First-principles data

w-AlN:Sc with Sc at 25% of cation sites, filling adjacent (0001) cation layers successively, no external stress, supercell composition Al<sub>36</sub>Sc<sub>12</sub>N<sub>48</sub> by hybrid DFT (HSE06) (remark: this method missed its lab check) => calculated E<sub>gap</sub> (counting any defect levels) 4.35 eV
gaseous SiHBr3, name: tribromosilane by binary-encounter-Bethe (BEB) theory on Hartree-Fock orbitals with an ωB97M-V threshold (remark: not checked against measurements) => total cross section for ionization by electron impact at 12 eV 0.236 Å², total cross section for ionization by electron impact at 15 eV 2.31 Å², total cross section for ionization by electron impact at 20 eV 6.17 Å², total cross section for ionization by electron impact at 30 eV 10.8 Å², total cross section for ionization by electron impact at 50 eV 14.1 Å², total cross section for ionization by electron impact at 70 eV 14.3 Å²
amorphous TiO<sub>2</sub> with 4.1 OH/nm², reaction O-[C5H13O2Si]* + MoCl5 → O-MoCl4* + [C5H13O2Si]Cl* at a full inhibitor layer of trimethoxy(propyl)silane (bound by Si(nPr)(OMe)3 + H* → SiC5H13O2* + CH4O; 2.0 per nm²), less one molecule per cell,, slab cell with a surface area of 1.46 nm² by r2SCAN+rVV10 (remark: not checked against measurements; one patch of a glass that a learned potential made) => E(adsorbed products) − E(separated reactants) -1.18 eV
GaN, Na interstitial (Na<sub>i</sub>), ground-state configuration along the migration path by DFT (r2SCAN) (remark: not checked against measurements) => min eig(P<sub>ij</sub>), elastic dipole tensor, q = +1, E<sub>F</sub> − E<sub>VBM</sub> = 0 (positive for expansion) 8.4 eV, intermediate principal value of the elastic dipole tensor (positive = expansive) for charge state +1, Fermi level at the VBM 15.7 eV, largest eigenvalue of the defect force-dipole tensor at charge +1, with the Fermi level at the valence band edge (positive when the defect expands the lattice) 15.7 eV
ordered Ga<sub>0.125</sub>Al<sub>0.875</sub>N in Cm, no. 8, Ru interstitial (Ru<sub>i</sub>), alloy with an ordered atomic arrangement by hybrid DFT (HSE06) (remark: a lower state may be missing; less sure for a partly filled d or f shell; the host's gap may be too narrow; this method missed its lab check) => (3+/2+) charge transition level above the VBM 0.53 eV, (3+/2+) charge transition level below the CBM 4.70 eV, (2+/+) charge transition level above the VBM 3.31 eV, (2+/+) charge transition level below the CBM 1.92 eV, (−/2−) charge transition level above the VBM 4.73 eV, (−/2−) charge transition level below the CBM 0.50 eV
the gas-phase ion-pair formation e⁻ + SnCl3(OiPr) → SnCl3⁻ + OiPr⁺ (rearranged) + e⁻ by B2GP-PLYP-D3(BJ)//ωB97X-D3(BJ) (remark: not checked against measurements) => reaction threshold energy from thermochemistry at 0 K 4.69 eV
C<sub>2</sub>H<sub>2</sub> on the Si(100)-(2×1):H surface, one H on every dimer atom, molecularly adsorbed at 0.85 per nm² by HSE06-D3//r2SCAN+rVV10 (remark: not checked against measurements; at best metastable, as a reacted form is lower in r2SCAN+rVV10) => adsorbate binding energy E<sub>b</sub> (more negative = stronger binding) -0.19 eV
amorphous indium gallium zinc oxide with an atomic ratio of In:Ga:Zn = 2:1:1, O atom (bonded to 2 In and 1 Ga; to 2 In and 2 Ga without the defect; 2.60 Å from the defect) at an O vacancy holding two H (charge 0; as two H on metals; the missing O was bonded to 1 In, 1 Ga and 1 Zn; nearest metals Zn at 1.5 Å, Ga at 2.0 Å, In at 2.2 Å, Ga at 2.8 Å and Zn at 3.7 Å) by DFT (r2SCAN) (remark: not checked against measurements; a learned potential made the glass; with the core hole its sign may differ) => initial-state O 1s core-level shift (CLS) from the mean O binding energy in the defect-free film -0.16 eV, initial-state O 1s core-level shift (CLS) from the same atom's binding energy in the pristine structure -0.05 eV
hydroxylated wurtzite ZnO(0001), with 5.6 bridging OH per nm², reaction O-H* + SnMe(NMe2)3 → O-SnMe(NMe2)2* + HNMe2 (first ligand exchange), 1.08 nm² cell by RPBE//r2SCAN+rVV10 (remark: r2SCAN+rVV10 missed its lab check on barriers; the polar slab has an unscreened field) => activation energy with respect to the adsorbed reactant 0.42 eV, relative energy of the transition state (zero = separated reactants) 0.83 eV, energy barrier of the reverse surface reaction, from adsorbed products 0.59 eV, overall barrier height, largest energy difference between any state and a later, higher one, counting desorption 0.83 eV
(0001)-oriented β-Si<sub>3</sub>N<sub>4</sub> with surface concentrations of 6.0 × 10¹⁴ NH<sub>2</sub>/cm² and 6.0 × 10¹⁴ NH/cm², surface N atom (bonded to 2 H, and to Mo of the adsorbate; donating 2 H bonds to N; 1.0 Å above the adsorbate-free surface's top heavy atom) beside reacted MoF6 (split into F5H2MoN (with NH2 from the slab, with no bond to the surface) and F (on Si)), adsorbed at a surface density of 0.67 × 10¹⁴ per cm² by PBEsol ΔSCF on r2SCAN+rVV10 geometries (remark: its lab check passed, but had no case like this; other products may be lower; less sure, as electrons probably drifted into a level that the hole pulls down) => N 1s core-electron binding energy (CEBE) from the adsorbate-free substrate's vacuum level on a scale anchored to one measured line 402.00 eV, ΔE<sub>B</sub>(N 1s) relative to the substrate line 1.45 eV
Si-C bond breaking by aqueous F⁻ etchant on SiC or SiCO (both represented by the SiF<sub>3</sub>-CH<sub>2</sub>SiH<sub>3</sub> cluster), microsolvated by 3 extra waters, 1 mol/L etchant, associative route, not the most favorable path found by ωB97M-V/SMD//B3LYP-D4 (remark: this method missed its lab check; rough, as a constrained structure stands in for a saddle) => Gibbs free energy barrier at 25 °C (largest rise from the reactants or any preceding minimum) 127.6 kJ mol⁻¹
clean Mo(110), reaction Mo(CO)6 → Mo(CO)5* + CO* at a full inhibitor layer of pyrrole (bound by pyrrole → C4H4N* + ½ H2; 4.6 per nm²), 1.54 nm² periodic slab, gas held at 10 Pa by transition-state theory on r2SCAN+rVV10 (remark: not checked against measurements; a structure isn't fully relaxed; from a constrained structure, not a true saddle; with estimated vibrations) => log10 of the attempt frequency for reaction from the adsorbed state in s⁻¹ at 250 °C 9.0, common logarithm of the forward reaction rate coefficient (per second, from the adsorbed state) at 250 °C -25.9
InGaZnO<sub>4</sub> with an amorphous structure, In atom (bonded to 6 O; 3.48 Å from the defect) at an O vacancy (charge 0; the missing O was bonded to 2 Ga and 1 Zn; nearest metals Ga at 1.4 Å, Ga at 1.5 Å, Zn at 2.8 Å, In at 2.9 Å and In at 3.4 Å) by DFT (r2SCAN) (remark: such values missed their lab check, which had only other elements; a learned potential made the glass; includes a lasting rearrangement of the glass) => C_Q(¹¹⁵In) -333 MHz, EFG asymmetry parameter η 0.30
scission of surface-bound CNH into surface-bound NH and a carbon adatom on the Al/Co termination of CoAl(110) by rev-vdW-DF2 => length of the breaking C-N bond in the transition state 1.83 Å, modulus of the imaginary harmonic frequency of the transition structure on a rigid slab 405 cm^-1, net atomic Bader charges summed over the adsorbate in the transition state -2.20 e, zero-point vibrational energy correction to the forward reaction barrier -0.01 eV
P4mm PbTiO<sub>3</sub>(001) slab between two SrO-terminated SrRuO<sub>3</sub>(001) electrodes held at the same potential, t<sub>FE</sub> = 17 cation layers, TiO<sub>2</sub>-terminated, film strain ε<sub>xx</sub> = ε<sub>yy</sub> = -1%, cubic perovskite SrRuO<sub>3</sub> strained to the FE lattice, sharp interfaces, single domain, layer index starting at the interface at the tail of P by r2SCAN+rVV10 (remark: not checked against measurements) => out-of-plane polar cation–anion displacement δ<sub>z</sub> in cation plane 13 0.21 Å, out-of-plane polar cation–anion displacement δ<sub>z</sub> in cation plane 14 0.23 Å, out-of-plane polar cation–anion displacement δ<sub>z</sub> in cation plane 15 0.21 Å, out-of-plane polar cation–anion displacement δ<sub>z</sub> in cation plane 16 0.24 Å, out-of-plane polar cation–anion displacement δ<sub>z</sub> in cation plane 17 0.17 Å
amorphous SiO<sub>2</sub> with 4.1 OH/nm², reaction O-H* + Hf(NMe2)4 → O-Hf(NMe2)3* + HNMe2 (Hf(NMe2)4 = tetrakis(dimethylamido)hafnium) at a full inhibitor layer of 1,3-dimethylimidazol-2-ylidene (bound by IMe + H* → C5H9N2*; 0.7 per nm²), slab cell with a surface area of 1.45 nm² by optB88-vdW//r2SCAN+rVV10 (remark: not checked against measurements; from a constrained structure, not a true saddle; one patch of a glass that a learned potential made; the slab has a lower form) => ΔE<sub>TS</sub> (vs. separated reactants) -0.93 eV, energy barrier with respect to the adsorbed state 0.54 eV